First-principles data

crystal & symmetry & system & functional & remark & bulk modulus [GPa] & experimental value \\
\hline
NdAuCd & P63/mmc & - & MACE-MPA-0 (machine-learned potential) & - & 58 & - \\
Al4InN5 & Immm, orthorhombic & - & PET-OMat-S (machine-learned potential) & - & 220 & - \\
PtNi2GaAl2 & Cmmm, orthorhombic & - & PET-OMat-S (machine-learned potential) & - & 162 & - \\
B2Te5 & I4/m & - & GGA-PBE & - & 18 & - \\
SnSi4C5 & I-4, tetragonal & - & GFN1-xTB (tight binding) & - & 193 & - \\
Mn3Ir2Al3 & P-6m2, hexagonal & - & SevenNet-0 (machine-learned potential) & - & 143 & - \\
V2C & P-3m1 & - & GGA-PBEsol & - & 236 & - \\
CdHgSSe & P3m1 & - & PBEsol+D3 & - & 72 & - \\
Sn6SSe2Te3 & C2/m, monoclinic & - & PET-OMat-S (machine-learned potential) & - & 45 & - \\
TaNb2C3 & P-6m2 & on the lattice of TaNb2N3 & GGA-PBE & - & 348 & - \\
L12 Ni3Ge & - & - & GGA-PBE & - & 189 & - \\
PbTiO2Se & P4/mmm, tetragonal & - & MACE-MPA-0 (machine-learned potential) & - & 99 & - \\
VPt7Si5Ge3 & Pm, monoclinic & - & PET-OMat-S (machine-learned potential) & - & 155 & - \\
Ba2AlNbO6 & Fm-3m & - & GGA-PBE & - & 157 & - \\
W7Co & Cmmm, orthorhombic & - & MACE-MPA-0 (machine-learned potential) & - & 306 & - \\
iron palladium & P6_3/mmc, hexagonal & - & GGA-PBE & - & 167 & - \\
HfZrCl4F4 & P2, monoclinic & - & PBE+D3(BJ) & - & 10 & - \\
Cd2Zn2Se2TeS & P3, trigonal & - & Stillinger-Weber (force field) & - & 64 & - \\
VZr2CN2 & I4mm, tetragonal & - & MACE-MPA-0 (machine-learned potential) & - & 233 & - \\
CoFe2Ni & P4mm, tetragonal & - & MEAM (force field) & - & 188 & - \\
InPt & Pm-3m & on the lattice of InRh & GGA-PBEsol & - & 235 & - \\
zinc telluride & F-43m, cubic & - & PBE+D3(BJ) & - & 47 & bulk modulus 50.9 GPa \\
MnCd3 & P4/mmm, tetragonal & - & PET-OMat-S (machine-learned potential) & doubtful: it relaxed to a cell whose proportions differ from the given one's by over 8% & 52 & - \\
SnCdSSe & Pm, monoclinic & - & LDA & - & 55 & - \\
Na2TaNbAs4 & C2/m, monoclinic & - & PET-OMat-S (machine-learned potential) & doubtful: it relaxed to a cell whose proportions differ from the given one's by over 8% & 45 & - \\
AgAlSi2N4 & I-4, tetragonal & - & PET-OMAD-S+D3(BJ) (machine-learned potential) & - & 221 & - \\
In3P2Sb & I-4m2, tetragonal & - & SevenNet-l3i5 (machine-learned potential) & - & 47 & - \\
Sn2SSe & P4/mmm, tetragonal & - & GGA-PBEsol & - & 58 & - \\
Ba2RuSnO6 & P4/mmm, tetragonal & - & MACE-MPA-0 (machine-learned potential) & - & 142 & - \\
Pt2CoNiAl4 & P4/mmm, tetragonal & - & PET-OMat-S (machine-learned potential) & - & 172 & - \\
ZnGe2HfO5 & P3m1, trigonal & - & rVV10 & - & 51 & - \\
CdZn3O4 & C2/m, monoclinic & - & SevenNet-l3i5 (machine-learned potential) & - & 140 & - \\